{"compound": "MeCpPtMe3 adsorbed on clean Ta(110)", "system": "coverage 0.81 per nm², intact", "method": "r2SCAN+rVV10", "remark": "partly dissociated, with a bond stretched by over 18%; at best metastable, as a reacted form is lower in r2SCAN+rVV10", "distortion energy of the surface on adsorption [eV]": 0.44, "adsorbate distortion energy [eV]": 4.07, "interaction energy of adsorbate and substrate frozen in their adsorbed geometries [eV]": -7.46, "nonlocal correlation contribution to the adsorption energy (dispersion) [eV]": -0.93}
{"compound": "Si0.5Ge0.5(100)-(2×1), with one H on each dimer atom", "system": "band of the umbrella of CH3 bonded to N (3 modes per cell) at the reacting site after the step Si-H* + Hf(NEtMe)4 → Si-Hf(NEtMe)3* + HNEtMe, 1.2 nm² cell", "method": "r2SCAN+rVV10", "remark": "not checked against measurements; one random arrangement of the alloy; the product may have lower forms", "infrared intensity I⊥ (per cell, field perpendicular to the surface plane) [km/mol]": 2.4}
{"compound": "baddeleyite-type hafnium oxide", "system": "Lu_Hf-v_O complex, on the O site with 3 Hf neighbours at a mean 2.08 Å, net spin 0 μB at charge +1 and 1 μB at charge 0, in a metastable form at charge 0", "method": "DD-r2SCAN", "mass-weighted structural difference ΔQ = (Σ mi ΔR_i²)^½ between charge states +1 and 0 [amu^½ Å]": 3.67, "ΔR_max between charge states +1 and 0 [Å]": 0.27}
{"compound": "cubic scandium oxide", "space_group": "Ia-3", "system": "Zr_Sc center, on the Sc site with 6 O neighbours at a mean 2.12 Å, net spin 0 μB at charge +1 and 1 μB at charge 0", "method": "DFT (r2SCAN)", "remark": "one charge is never the lowest (negative U); such barriers missed their lab check, and real ones can be far lower", "classical activation energy for hole capture at charge 0, from the CC diagram [eV]": 2.12}
{"compound": "amorphous In-Zn-O with In:Zn = 1:1", "system": "H atom (neighbours Zn at 1.70 Å (which has 3 O), Zn at 1.71 Å (3 O), Zn at 2.13 Å (5 O); nearest O at 2.60 and 2.72 Å) at interstitial H (charge -1; as H on metal; nearest metals Zn at 1.7 Å, Zn at 1.7 Å, Zn at 2.1 Å, In at 3.4 Å and Zn at 3.5 Å)", "method": "LAK on r2SCAN geometries", "remark": "such values missed their lab check, which had only other elements; a learned potential made the glass; usually not the lowest form at this charge; includes a lasting rearrangement of the glass", "electric quadrupole coupling constant C_Q of the ²H nucleus [MHz]": -0.045, "EFG asymmetry parameter η": 0.54}
{"compound": "amorphous Ga-Zn-O with Ga:Zn = 2:1", "system": "O atom (bonded to 3 Ga; 2.74 Å from the defect) at an O vacancy (charge +2; the missing O was bonded to 3 Ga; nearest metals Ga at 2.3 Å, Ga at 2.4 Å, Ga at 2.7 Å, Zn at 2.9 Å and Ga at 3.1 Å)", "method": "LAK on r2SCAN geometries", "remark": "such values missed their lab check; a learned potential made the glass; includes a lasting rearrangement of the glass", "¹⁷O quadrupolar coupling constant C_Q [MHz]": 5.36}
{"compound": "homogeneous gas reaction in which MoF6 and Ga(CH3)3 swap ligands to yield Mo(CH3)F5 and Ga(CH3)2F", "method": "ωB97X-D3(BJ) (ωB97X-V for some structures)", "entropy of activation at 298 K with respect to the free reactants (singlet channel, 1 bar standard state) [J/(mol K)]": -180.7, "change in zero-point energy on going from the free reactants to the singlet transition state [kJ mol⁻¹]": 8.4}
{"compound": "(2×1) Si(100) with one hydrogen atom chemisorbed on each atom of the surface dimers", "system": "etch step (*Si)2(*SiH)SiH + F2(g) → (*Si)(*SiH)SiHF + *SiF (F2 breaking the Si-Si back bond; doped with As; As in place of a subsurface Si, two bonds from the site), 1.18 nm² cell", "method": "RPBE//r2SCAN+rVV10", "remark": "not checked against measurements; a state is metallic, and so sensitive to the k-mesh", "ΔEr for the best of the sites examined (separated reactants to product) [eV]": -5.95}
{"compound": "reaction of adsorbed cyclo[CH(O)CHCHCH2CHCH] with adsorbed O to adsorbed cyclo[CH(O)CHCHCHCHCH] and OH on Ir(100)", "method": "harmonic transition-state theory on rev-vdW-DF2", "remark": "this method missed its lab check on barriers", "log10 of the forward reaction rate per site in s⁻¹ at unit coverages and 200 °C": 4.0, "log10 of the forward reaction rate per site in s⁻¹ at unit coverages and 300 °C": 5.7, "log10 of the forward reaction rate per site in s⁻¹ at unit coverages and 400 °C": 6.8, "common logarithm of the rate constant of the back reaction in s⁻¹ per site, at 300 °C and unit coverages": 1.4}
{"compound": "tetragonal (P42/nmc) ZrO2 with Sc on 3.12% of the cation sites and Cl on 1.56% of the anion sites", "system": "stress-free, one quasi-random Zr31ScO63Cl cell", "method": "HSE06 on r2SCAN+rVV10 geometries", "remark": "not checked against measurements", "energy of the highest filled state with respect to the polar Pca2_1 phase's, with the anions as the alignment reference [eV]": 0.02, "anion-aligned conduction band edge, with the polar Pca21 phase's conduction band edge as zero [eV]": 0.10}
{"compound": "bare Cu(111)", "system": "Co atom (in C5H5Co; bonded to 5 C, and to 3 Cu of the surface) of the adsorbed product of the step Co(C5H5)(CO)* → Co(C5H5)* + CO* (earlier: CoCp(CO)2 dissociates at its bond to CO), coverage 1.14 per nm²", "method": "r2SCAN+rVV10", "remark": "may be in another magnetic state; the product may have lower forms", "length of the shortest cobalt–carbon bond [Å]": 2.10, "max. Co-C bond distance [Å]": 2.11, "minimum Co–Cu bond distance to the substrate [Å]": 2.35, "distance from Co to the farthest surface Cu atom bonded to it [Å]": 2.36, "height relative to the topmost heavy atom of the surface before adsorption [Å]": 1.8}
{"compound": "Cl-covered Ge(001)-2×1", "system": "reaction Si2H6(g) + Cl* → SiH3* + SiH3Cl(g) (exchange with a surface group; the two bonds swap partners) at a surface Sn atom next to Ge, 2.56 nm² cell", "method": "transition-state theory on RPBE//r2SCAN+rVV10", "remark": "not checked against measurements", "log rate (base 10, s⁻¹ per free site) with the gas at 1 Torr as the initial state, at 300 °C": -22.8, "log rate (base 10, s⁻¹ per free site) with the gas at 1 Torr as the initial state, at 400 °C": -19.2, "log rate (base 10, s⁻¹ per free site) with the gas at 1 Torr as the initial state, at 500 °C": -16.4}
{"compound": "the reaction AlH2Cl* → AlH2* + Cl* on Al-terminated NiAl(100)", "method": "r2SCAN+rVV10//rev-vdW-DF2", "remark": "the same calculation in rev-vdW-DF2 missed its lab check; an earlier saddle may be higher", "activation energy from the adsorbed reactant [eV]": 0.28, "transition-state energy relative to the gas-phase reactant [eV]": -2.70}
{"compound": "gas-phase protolysis Mo((CH3)3CN)2Cl2 + N2H4 → Mo((CH3)3CN)2(NH2NH)Cl + HCl", "method": "PW6B95-D3(BJ)//ωB97X-D3(BJ)", "remark": "the same calculation in ωB97M-V missed its lab check on activation energies", "TS enthalpy at 298 K relative to separated reactants (singlet pathway, step 1 of 2) [kJ mol⁻¹]": 2.3}
{"compound": "initially bare Al(111), then modified (added F: 7.3 per nm²)", "system": "recoil ejection of AlF from the surface, kick along the outward normal to the group AlF as a whole, which has 3 Al-F bonds to the surface and whose Al lies 1.58 Å below the highest atom, 0.83 nm² cell at 0 K, one trajectory after a recoil of 9.413 eV", "method": "r2SCAN molecular dynamics", "AlF center-of-mass kinetic energy along the surface normal at 8.52 fs [eV]": 7.58, "AlF center-of-mass kinetic energy along the surface normal at 19.58 fs [eV]": 4.28, "AlF center-of-mass kinetic energy along the surface normal at 32.18 fs [eV]": 2.20, "AlF center-of-mass kinetic energy along the surface normal at 53.89 fs [eV]": 1.03, "AlF center-of-mass kinetic energy along the surface normal at 78.13 fs [eV]": 1.02, "AlF center-of-mass kinetic energy along the surface normal at 104.22 fs [eV]": 0.80}
{"compound": "HfSiO4", "space_group": "I41/amd", "system": "La on Hf's site next to P on Si's site, charge -1, spin 1/2, about C1 symmetry, nucleus: P with 4 O at 1.58 to 1.68 Å, part of the defect and with the most spin", "method": "hybrid DFT (HSE06)", "remark": "this charge is never the stable one; the isotropic part lacks core polarization", "³¹P isotropic hyperfine interaction a_iso [MHz]": 2788, "b(³¹P) (A∥ = a + 2b) [MHz]": 136}